Within transition-state theory on rev-vdW-DF2 on r²SCAN+rVV10 geometries, one CO molecule in amorphous SiO2 of ordinary density, built by bond switching (remark: not checked against measurements; the glass is a bond-switching model; uncertain by an order of magnitude or more; a real film may be far more permeable) is found to have a log₁₀[P/(mol m⁻¹ s⁻¹ Pa⁻¹)] for the dilute gas at 25 °C, 5-cell median of -29.5, a log₁₀[P/(mol m⁻¹ s⁻¹ Pa⁻¹)] for the dilute gas at 200 °C, 5-cell median of -24.4, a log₁₀[P/(mol m⁻¹ s⁻¹ Pa⁻¹)] for the dilute gas at 400 °C, 5-cell median of -21.7 and a log₁₀[P/(mol m⁻¹ s⁻¹ Pa⁻¹)] for the dilute gas at 900 °C, 5-cell median of -18.9.